{"compound": "BaTiGeO₅", "space_group": "C2/c, no. 15", "system": "holes", "method": "r²SCAN+SOC", "Seebeck coefficient at room temperature and a carrier concentration of 1e+18 cm⁻³ [μV K⁻¹]": 772, "Seebeck coefficient at room temperature and a carrier concentration of 1e+19 cm⁻³ [μV K⁻¹]": 574, "Seebeck coefficient at room temperature and a carrier concentration of 1e+20 cm⁻³ [μV K⁻¹]": 376, "Seebeck coefficient at room temperature and a carrier concentration of 1e+21 cm⁻³ [μV K⁻¹]": 184}
{"compound": "SiO₂", "space_group": "I4̄2d, no. 122", "experiment": "SiO2 (low quartz, P3121): linear thermal expansion coefficient 14 10⁻⁶/K (along c, 273 to 833 K); SiO2 (quartz, P3121): linear thermal expansion coefficient 13 10⁻⁶/K (single crystal, in the basal plane, 298 K)", "method": "r2SCAN", "linear thermal expansion coefficient α_a at room temperature [10⁻⁶/K]": 15.1, "b-axis CTE at room temperature [10⁻⁶/K]": 15.1, "α_c(300 K) [10⁻⁶/K]": -7.0}